bare GaN(000-1)-2×2 surface with Ga adatoms, reaction B(C2H5)3(g) → B(C2H5)2* + C2H5* (dissociative adsorption; B(C2H5)2 goes to the N rest atom and C2H5 to the Ga adatom) at an adatom and the nearest rest atom (bare Ga and bare N), 1.05 nm² surface cell by r2SCAN+rVV10 → qB(reacting N, TS) -1.75 e, qB(reacting Ga, TS) 1.46 e, qB(reacting B, TS) 1.92 e, qB(reacting C, TS) -0.52 e